When CuNbF6 (R-3) is calculated with r2SCAN, the mean Bader charge on copper atoms is 1.04 e, the mean Bader charge on niobium atoms is 3.06 e and the mean Bader charge on fluorine atoms is -0.68 e.

When RbFe(SO4)2 (P-3) is calculated with r²SCAN+U, the asymptotic Curie temperature is -26 K.

When Al1 O8 Rb1 Se2 (#147) is calculated with r²SCAN shifted to the HSE06 gap, the photon energy at which the direct absorption coefficient reaches 1 μm⁻¹ is 6.45 eV, the theoretical optical absorption onset relative to Eg is 0.59 eV, the photon energy at which the direct absorption coefficient reaches 10 μm⁻¹ is 6.89 eV, the coefficient of direct absorption for 589 nm light is 0.00 per μm and the η_max of an ideal 0.5 μm thick solar cell (direct transitions only) is 0.0 %.

We ran r²SCAN+rVV10 on ordered Rb0.5Li0.5GeCl3 (#15) and found that its enthalpy of formation is -1.4 eV per atom.

We ran r2SCAN on CaRh2Cu4 (I4/mmm) and found that its Vzz at the Cu nucleus is -4.35 ×10²¹ V/m², its electric field gradient asymmetry η at the copper nucleus is 0.78, its magnitude of CQ(Cu) is 23.1 MHz and its maximum copper nuclear quadrupole resonance (NQR) frequency is 12.7 MHz.

We ran HSE06 on Ag2 O7 W2 (#12) and found that its theoretical minimum direct band gap is 3.38 eV, its theoretical E_gap with SO coupling is 3.14 eV and its theoretical lowest direct bandgap including spin-orbit interaction is 3.29 eV.

We ran r2SCAN on C1 Pd1 Ti3 (#63) and found that its bandwidth of hyperbolic dispersion is 0.00 eV and its mean interband ε″ (800–2500 nm) is 42.

We ran r2SCAN on Co2 Nb8 Rh1 Sb4 (#121) and found that its theoretical E_gap with SO coupling is 0.00 eV.

We ran r2SCAN on Pd1 Ti2 V2 (#139) and found that its imaginary dielectric function ε2 (interband only) at 3 eV is 18 and its imaginary dielectric function ε2 (interband only) at 5 eV is 10.

We ran r2SCAN on Pd4 Rh1 Sb3 Sr2 (#115) and found that its mean atomic volume is 22 Å³/atom.

We ran r2SCAN on Pt1 Sn1 Tm1 (#189) and found that its 5p orbital population per Sn atom (occupied states) is 2.9 and its centre of gravity of the occupied Sn 5p states with respect to the Fermi energy is -3.39 eV.

We ran r2SCAN on Fe1 Se1 Zr4 (#62) and found that its theoretical E_gap is 0.0 eV.